DFT results

## ordered In$_{0.75}$Al$_{0.25}$Sb (#6), neutral In$_{\mathrm{Al}}$, supercell of 32 atoms
evGW0@r2SCAN results
calculated widest band gap in the vicinity of the Fermi level: 0.627 eV
calculated HOMO-LUMO energy gap ΔE$_{HL}$: 0.627 eV

## In$_{4}$Ga$_{2}$PAs$_{5}$ (#1)
DFT (LDA) results
calculated HOMO-LUMO energy gap ΔE$_{HL}$: 0.000 eV

## MnRh3Pt (P21/m)
PET-OMat-S (machine-learned potential) results
remark: not the ground state
bulk modulus B: 176 GPa

## strontium peroxide (#63), (100) surface plane, 12.9 Å slab
HSE12 results
E$_{vac}$ − E$_{CBM}$: 1.01 eV